Computed values

When tetragonal tantalum monoarsenide [I4_1md] (at 8 gigapascals) is calculated with PET-OMAD-S (machine-learned potential), the elastic constant C44 is 97.42 GPa, the Poisson's ratio (Hill average) is 0.298, the longitudinal speed of sound in a polycrystal is 5.186 km/s, the transverse speed of sound in a polycrystal is 2.782 km/s and the elastic Debye temperature is 364.2 K.
When monoclinic Sn5Se7 [C2/m] is calculated with SOGGA11, the formation energy is -0.31 eV per atom.
When 15R-carborundum (uniaxial strain ∥ [11-20]: +1.6%, transverse dimensions constant) is calculated with DFT (r2SCAN), the lowest optical phonon at the zone centre (negative if imaginary) is 169.3 cm⁻¹.
We ran MACE-MPA-0 (machine-learned potential) on CdZnIn4O8 [R3m] (+0.8% biaxial strain in the (0001) plane) and found that its lowest optical phonon at the zone centre (negative if imaginary) is 74.18 cm⁻¹.
We ran hybrid DFT (HSE06) on orthorhombic Cr2Mn [Cmcm] and found that its density of states within about 0.2 eV of the Fermi level is 0.688 states/eV per atom.
When orthorhombic SrMg3O4 [Cmmm] is calculated with vdW-DF-cx, the formation energy is -2.76 eV per atom.
When tetragonal LaScS2 [P4/mmm] is calculated with SOGGA11, the formation energy is -1.96 eV per atom.
When trigonal Sn4Ge7Pb [P3m1] is calculated with DFT (LDA), the density of states within about 0.4 eV of the Fermi level is 0.182 states/eV per atom.
When trigonal Nb3ZrS5Te3 [P3m1] is calculated with r2SCAN+D3(BJ), the density of states within about 0.4 eV of the Fermi level is 0.566 states/eV per atom.
When tetragonal Rb2MgSiTe4 [I-42m] is calculated with BLYP, the volume is 40.1 Å³ per atom.
We ran DFT (PBEsol) on cubic CsKS [F-43m] and found that its lowest optical phonon at the zone centre (negative if imaginary) is 89.89 cm⁻¹, its mean electronic relative permittivity is 3.420, its long-wavelength refractive index (mean over directions) is 1.849 and its birefringence (extraordinary less ordinary index) is 0.000.
When CaClBr [P21/m] is calculated with DFT (PBEsol), the highest zone-centre vibration of the computed cell is 236.8 cm⁻¹.